First-principles data

Ge<sub>4</sub>TeSe<sub>3</sub> (space group #31), lithium on the germanium site by the study of a defect (r2SCAN+rVV10, against HSE06's band edges) => mid-gap defect formation energy in the most favourable chemical-potential limit -0.39 eV, E<sub>form</sub> (lowest-energy defect site, midgap E<sub>F</sub>, growth conditions favouring the defect) -0.39 eV
MgO (space group #225), lithium on the magnesium site by the study of a defect (r2SCAN, against HSE06's band edges, with one trapped carrier's self-interaction removed) => mid-gap defect formation energy in the most favourable chemical-potential limit -0.78 eV